First-principles data

1. Pb₃Nb₂ZrO₉ in P3̄m1, No. 164: MACE-MPA-0 (machine-learned potential) stiffness matrix element C44 56.59 GPa, νH 0.356, vL (polycrystal) 5.151 km/s, vt (polycrystal) 2.438 km/s, Debye temperature from elastic constants 336.9 K
2. NbFe₂Al in P4/mmm, No. 123: PET-OMat-S (machine-learned potential) stiffness matrix element C44 83.25 GPa, νH 0.288, vL (polycrystal) 6.649 km/s, vt (polycrystal) 3.626 km/s, Debye temperature from elastic constants 510.3 K
3. KZnBi in P4/nmm: optB88-vdW stiffness matrix element C44 7.35 GPa, νH 0.306, vL (polycrystal) 2.521 km/s, vt (polycrystal) 1.333 km/s, Debye temperature from elastic constants 140.1 K
4. ZrTaFe₃Co in R3m, No. 160: PET-OMat-S (machine-learned potential) stiffness matrix element C44 53.84 GPa, highest Γ-point phonon frequency of the simulation cell 341.3 cm-1, νH 0.289, vL (polycrystal) 4.617 km/s, vt (polycrystal) 2.517 km/s, Debye temperature from elastic constants 349.9 K